aqueous oxidation of the Si-Si bond of SiH-Si under the dimer of a nine-atom cage cut from Si(100) and capped with H (a cluster model of silicon) by H2O2, reactants plus 3 explicit H2O, etchant conc. 1 M, multistep oxidative route by ωB97M-V/SMD//B3LYP-D4 (remark: this method missed its lab check; in ωB97M-V/SMD it lies below a neighboring minimum, so is no barrier from that side) → Gibbs energy of the first transition state relative to the separated reactants (Si-O forms and 2 H transfers, 25 °C) 95.6 kJ/mol
oxidation of the Si-Si bond in the SiGe cluster model Si(GeH3)(SiH3)(OH)-SiH3 by aqueous H2O2, reactants plus 3 explicit H2O, etchant conc. 1 M, multistep oxidative route by LC-ωPBE-D3(BJ)/SMD//B3LYP-D4 (remark: this method missed its lab check; in ωB97M-V/SMD it lies below a neighboring minimum, so is no barrier from that side) → Gibbs energy of the first transition state relative to the separated reactants (Si-O forms and H transfer, 25 °C) 78.3 kJ/mol
the aqueous oxidation of the Si-Si bond of SiH(SiH3)F-SiH3 (a cluster model of silicon) by HO2⁻, 3 further explicit waters, etchant at 1 mol/L, multistep oxidation by ωB97M-V/SMD//B3LYP-D4 (remark: this method missed its lab check; no saddle was found, so a constrained structure stands in for it) → Gibbs energy of the first transition state relative to the separated reactants (Si-O forms, 25 °C) 19.6 kJ/mol
aqueous-phase scission of the silicon–oxygen bond in SiF3-OSi(OSiH3)3 (a molecular model for SiO2) by the OH⁻ ion, 3 additional explicit water molecules, 1 M etchant, associative mechanism by PBE0-D3(BJ)/SMD//B3LYP-D4 (remark: this method missed its lab check; no saddle was found, so a constrained structure stands in for it) → Gibbs energy of the first transition state relative to the separated reactants (Si-O forms and H transfer, 25 °C) 37.7 kJ/mol